SbGa4PAs4 (Cm)
functional: rSCAN
remark: doubtful
computed smallest direct gap: 0.846 eV

MoS2, sheet, +2% biaxial strain in its plane
functional: PBEsol
computed smallest direct gap: 1.569 eV